DFT results

Formula; Space group; Theory; Result
Y6RuTe2; P-62m; r²SCAN+rVV10; "average volume of yttrium atoms by Bader partitioning 20.1 Å^3; average volume of ruthenium atoms by Bader partitioning 40.3 Å^3; average volume of tellurium atoms by Bader partitioning 39.6 Å^3"
K3PdF6; P21/c, monoclinic; DFT (r2SCAN); local magnetic moment on Pd 0.61 μ_B